Calculated properties

Within r2SCAN, sodium interstitial at the 90° Shockley partial in Si (space group Fd-3m) (Burgers vector 1/6⟨112⟩, line along ⟨110⟩, glide plane (111), core structure: glide set, with the single-period reconstruction, one defect per 15.4 Å of line) (remark: this method missed its lab check; the clean core has a lower form, which was corrected for) is found to have a binding energy to the dislocation (positive = attractive) at a Fermi level 0.08 eV above the VBM of 1.34 eV and a binding energy to the dislocation (positive = attractive) at a Fermi level 0.59 eV above the VBM of 1.34 eV. Ag at the Mo(110)/α-quartz SiO2(0001) coincidence interface with O-terminated SiO2 (energetically preferred site, 1.19 nm² of interface per solute atom, 17:6 surface cells matched at 4.7°, mismatch strain of -0.9% and -4.3% taken up by SiO2) was studied in r2SCAN (remark: an idealized interface, with no sites tried inside the SiO2; the partner has distorted), where its minimum Ag-Mo distance from the solute equals 2.73 Å, its minimum Ag-O distance from the solute equals 3.07 Å, its minimum Ag-Si distance from the solute equals 3.37 Å, its net atomic charge of the Ag solute (Bader) equals -0.24 e and its Voronoi cell volume of the Ag solute equals 17.3 Å3. antipolar orthorhombic (Pbca) ZrO2 with Al on 12.5% of the cation sites and compensating vacancies on 3.12% of the O sites, with the dopants filling adjacent cation planes in turn, normal to the polar phase's a axis (stress-free, Zr28Al4O62 cell) was studied in LDA (remark: not checked against measurements), where its pseudocubic short-axis length equals 4.973 Å, its b_pc (a_pc ≤ b_pc ≤ c_pc) equals 5.012 Å and its longest pseudocubic lattice parameter equals 5.135 Å. Within HSE06, gold substituting for zirconium (Au_Zr) in m-ZrO2 (charge -2, spin 1/2, about C1 symmetry, nucleus: O with 3 Zr at 2.15 to 2.22 Å and 1 Au at 2.22 Å, 2.22 Å from the atom with the most spin) is found to have an isotropic hyperfine parameter a for ¹⁷O of -71.3 MHz, a ¹⁷O dipolar hyperfine coupling T (A∥ = a_iso + 2T) of -20.9 MHz, a nuclear quadrupole coupling constant of ¹⁷O of -2.70 MHz, an asymmetry parameter of the electric-field-gradient (EFG) tensor of 0.29, a N↑ − N↓ in the atom's Voronoi cell of 0.125 electrons and a s-orbital spin population in the atom's PAW sphere of 0.009 electrons. The reaction SiH4(g) → SiH3* + H* (dissociative adsorption; SiH3 goes to the Al atom and H to the N atom) at two top atoms that face each other across a trough (bare Al and bare N) on bare AlN(10-10) (in-plane supercell area 1.23 nm²) was studied in r2SCAN+rVV10, where its product-state bond length of the newly formed Si–Al bond equals 2.52 Å and its product-state bond length of the newly formed H–N bond equals 1.02 Å. He at a vacancy trap on the Ni sublattice of Ni2Al3 (space group P-3m1) (He coordinated by 8 Al and 5 Ni) was studied in r2SCAN, where its He LVM energy (lowest of 3 modes, fixed host) equals 48 meV, its ħω_2 of He in the frozen host (ω_1 ≤ ω_2 ≤ ω_3) equals 65 meV and its energy of the highest of the three local vibrational modes of He in a frozen host lattice equals 69 meV. the gas-phase CuI···BCl3 adduct formed prior to ligand exchange to CuCl and BCl2I (singlet spin state) was studied in ωB97X-D3(BJ), where its entropy relative to the separated reactants at 298 K and 1 bar equals -128.7 J/(mol K) and its Hirshfeld group charge Q of the atoms originating from the first reactant equals -0.21 e. An O atom (neighbours Ga at 1.78 Å (which has 4 O), Ga at 1.80 Å (4 O), Zn at 2.44 Å (5 O)) in a-GaZnO (Ga:Zn = 1:2) (quenched configuration 7, free of defects, after an energy-lowering rearrangement, broadening width 1 eV, measured ZnO peak used as the energy calibration standard) was studied in LAK with a full core hole on r2SCAN geometries (remark: such values missed their lab check; a learned potential made the glass), where its O K-edge absorption threshold (taken at a cross-section of 0.25 Mb) equals 531.55 eV, its centre of gravity of the oxygen K-edge X-ray absorption spectrum over 528–548 eV equals 538.49 eV, its O K-edge XAS peak position (1st of 3 peaks) equals 533.5 eV, its O K-edge absorption peak energy (2nd of 3 peaks) equals 536.5 eV and its O K-edge absorption peak energy (3rd of 3 peaks) equals 540.8 eV. Within transition-state theory on r2SCAN+rVV10, a single Fe adatom at a close-packed step of Mo(110) (remark: this method missed its lab check on barriers; the slab's magnetism may be an artefact) is found to have a step-edge diffusion hop rate per path along the lower side of the step at 25 °C of 6300 s⁻¹, a step-edge diffusion hop rate per path along the lower side of the step at 100 °C of 350000 s⁻¹, a step-edge diffusion hop rate per path along the lower side of the step at 250 °C of 3.3e+07 s⁻¹ and a step-edge diffusion hop rate per path along the lower side of the step at 400 °C of 4.2e+08 s⁻¹. an excess oxygen atom in a-Ru72B28 (single-cell value, strongest binding site, Ru neighbor distances 2.02/2.06/2.08/2.24 Å, w/o ZPE) was studied in RPBE on rescaled r2SCAN geometries (remark: not checked against measurements; a most stable site has a host atom moved to another place, and a lower one may have been missed; a learned potential made the glass), where its solution energy per atom at the most stable site relative to triplet O2 gas equals -0.42 eV. Within transition-state theory on r2SCAN+rVV10, a single adsorbed manganese atom on (111)-oriented copper strained 3% in biaxial tension (remark: not checked against measurements; only a scale, as the barrier is under 3 kT) is found to have a surface-diffusion hop rate per path, lowest-barrier direction, 25 °C of 5e+11 s⁻¹, a surface-diffusion hop rate per path, lowest-barrier direction, 100 °C of 6.3e+11 s⁻¹, a surface-diffusion hop rate per path, lowest-barrier direction, 250 °C of 8.3e+11 s⁻¹ and a surface-diffusion hop rate per path, lowest-barrier direction, 400 °C of 9.6e+11 s⁻¹. A Zn atom (bonded to 4 O; 2.76 Å from the defect) at interstitial H (charge -1; as a hydroxyl; nearest metals Zn at 2.4 Å, Zn at 2.5 Å, Zn at 2.7 Å, Zn at 2.8 Å and In at 2.8 Å) in amorphous In-Zn oxide (In:Zn = 1:5) was studied in HSE06 on r2SCAN geometries (remark: such values missed their lab check; a learned potential made the glass; it may ionize in a larger cell; metals trap two of the electrons, and in HSE06 such forms are almost never as stable as charge +1; includes a lasting rearrangement of the glass), where its ⁶⁷Zn NQCC (C_Q) equals -26.8 MHz.